Simulation summary

compound; case; theory; remark; highest occupied level of the slab (before the step, relative to vacuum) [eV]; lowest unoccupied level of the slab (before the step, relative to vacuum) [eV]; highest occupied level of the slab (after the step, with any gaseous product gone, relative to vacuum) [eV]; lowest unoccupied level of the slab (after the step, with any gaseous product gone, relative to vacuum) [eV]
hydroxylated α-cristobalite SiO2(101) (single silanols, 4.9 OH/nm²); "reaction Ga-O-H* + SiCl4 → Ga-O-SiCl3* + HCl (next cycle's ligand exchange; following O-H* + GaMe3 → O-GaMe2* + CH4 and then O-GaMe2* + H2O → O-GaMe(OH)* + CH4 and then O-GaMe(OH)* + H2O → O-Ga(OH)2* + CH4; the grafted Ga is bonded to one O and one OH of the surface), computational cell spanning 1.63 nm^2"; r2SCAN+rVV10; the starting surface has a lower form; -7.76; -1.70; -8.11; -1.86